DFT results

Compound	Space group	Case	Functional	Remark	Result
hafnium diboride (HfB2)	P6/mmm	Rh(Hf)	PBEsol on r2SCAN geometries	not checked against measurements; may not be converged with the cell's size	dissolution energy of Rh with elemental bulk Rh and Hf as reference states 4.87 eV
OOH adsorbed on the Ru(0001) surface precovered with 2.9 × 10^14 CH2CHCH2/cm²	-	A = 1.02 nm²	optB88-vdW//rev-vdW-DF2	the same calculation in rev-vdW-DF2 missed its lab check on clean surfaces; an adsorbed state may be short-lived	formation energy (reference species: H2O(g), H2(g)) 2.85 eV
low-density amorphous InGaZnO4 (5.24 g/cm³)	-	O atom (bonded to 1 In, 2 Ga and 1 Zn; 2.88 Å from the defect) at an O vacancy holding one H (charge -1; as H on metal; the missing O was bonded to 2 In and 1 Zn; nearest metals In at 1.5 Å, In at 1.8 Å, Zn at 2.1 Å, Ga at 3.3 Å and Zn at 3.5 Å)	r2SCAN	not checked against measurements; a learned potential made the glass; it may ionize in a larger cell; metals trap two of the electrons, and in HSE06 such forms are almost never as stable as charge +1; without the cell's charged background, about 0.2 eV higher per unit of positive charge; with the core hole its sign may differ	O 1s binding energy shift in the initial-state approximation, relative to the O mean in the pristine film -0.42 eV; O 1s binding energy shift without final-state effects, relative to the same atom in the absence of the defect -0.21 eV
an O vacancy near the interface of amorphous SiO2 on β-Ga2O3(010)	-	3.7 Å into the β-Ga2O3 from interface 1, at a site bonded to 3 Ga	r2SCAN	one site in one model; the same calculation in HSE06 missed its lab check	effective correlation energy U_eff at charge state +1 -0.38 eV
SiO2 (amorphous, surface OH: 4.1 nm⁻²)	-	band of the antisymmetric N-C stretch of CH3 bonded to N (the higher in wavenumber of 2 such; one mode per cell) at the reacting site after the step O-H* + SiMe2(NMe2)2 → O-SiMe(NMe2)2* + CH4, simulation cell of 1.5 nm²	rev-vdW-DF2	not checked against measurements; one small patch, and a learned potential made the glass; the product may have lower forms	out-of-plane IR intensity per cell 9.4 km/mol
non-crystalline Ga-Zn oxide of metal composition Ga:Zn = 2:1	-	Ga atom (neighbours O at 1.82, 1.84, 1.84 and 1.90 Å; nearest metal Zn at 3.05 Å), quenched structure 3, no defects	LAK ΔSCF on r2SCAN geometries	not checked against measurements; a learned potential made the glass	ΔE_B(Ga 2p) with respect to the pristine-film Ga average 0.03 eV
substitutional Mo on the Al site near the interface of amorphous Al2O3 on monolayer MoS2	-	2.0 Å into the amorphous Al2O3 from interface 1, at a site bonded to 4 O, Fermi level at the VBM of monolayer MoS2, against bcc Mo and fcc Al	r2SCAN+rVV10	one site in one model; includes a wider rearrangement of the stack; the defect moves or rebonds away from this site; not checked against measurements	formation energy (q = +2) 1.06 eV
MeCp–SiI2 bond breaking, cyclo[C(CH3)(SiI2)CHCHCHCH]* → (MeCp)* + SiI2*, on Si-terminated ZrSi2 (021) (lattice parameters c < a < b)	-	-	RPBE//rev-vdW-DF2	not checked against measurements	ΔE of reaction with adsorbates at infinite separation -1.19 eV
aluminum nitride (AlN)	P6_3mc	ordered substitutional alloy with Sn occupying 1/8 of the Al sites, Al7SnN8 on the wurtzite lattice, uncharged Cm cell, tensile loading in the [0001] direction, other stresses held at zero	r2SCAN	the cell distorts with no load, and only one orientation of that was followed	deformation energy ΔE at 11.9% strain in tension 136.5 meV atom⁻¹; deformation energy ΔE at 12.5% strain in tension 149.0 meV atom⁻¹
monoclinic ZrO2	P21/c	Pd on Zr's site, charge +1, spin 1/2, about C1 symmetry, nucleus: Zr with 7 O at 2.04 to 2.30 Å, 4.78 Å from the atom with the most spin	HSE06	not checked against measurements; a lower, rearranged state exists	C_Q(⁹¹Zr) -28.2 MHz; quadrupole asymmetry parameter 0.48
the aqueous cleavage of the Si-N bond of SiH(OH)2-NHSiH3 (a cluster model of silicon nitride) by HF2⁻ with NH4⁺	-	3 further explicit waters, etchant at 1 mol/L, its parts already together, an alternative to the lowest path found, associative path	PBE0-D3(BJ)/SMD//B3LYP-D4	this method missed its lab check; ωB97M-V's Si-N barriers are far below those from measured etch rates	activation free energy at 25 °C (largest rise from the reactants or any earlier minimum) 51.8 kJ mol⁻¹
non-crystalline In-Ga oxide of metal composition In:Ga = 1:1	-	O atom (bonded to 2 In and 1 Ga; 2.83 Å from the defect) at an O vacancy holding one H (charge -1; as H on metal; the missing O was bonded to 1 In and 2 Ga; nearest metals Ga at 1.7 Å, In at 2.0 Å, Ga at 3.0 Å, Ga at 3.5 Å and Ga at 3.5 Å)	r2SCAN	such values missed their lab check; a learned potential made the glass; it may ionize in a larger cell; metals trap two of the electrons, and in HSE06 such forms are almost never as stable as charge +1; includes a lasting rearrangement of the glass	¹⁷O quadrupole coupling C_Q (eQV_zz/h) 5.82 MHz; η (EFG) 0.32